First-principles data

| formula | symmetry | functional | surface energy [J/m²] |
|---|---|---|---|
| (1 0 1) MnGaO₃ surface | P1̄, no. 2 | DFT (r2SCAN) | 1.21 |
| (0 0 1) TbMoSi surface | P4/nmm, no. 129 | DFT (r2SCAN) | 1.09 |
| (2 1 1) BaSrScWO₅N surface | Imm2, no. 44 | DFT (r2SCAN) | 1.22 |
| (2 1 3) V₂Re surface | I4/mmm, no. 139 | DFT (LDA) | 3.80 |